Simulation summary

crystal & space group & functional & electronic permittivity & refractive index & birefringence & reflectance below the gap & electronic polarisability [Å³ per formula unit] \\
\hline
monoclinic KPrSiSe$_{4}$ & P2$_{1}$ & HSE06 & 4.96 & 2.23 & 0.285 & 0.145 & 27.1 \\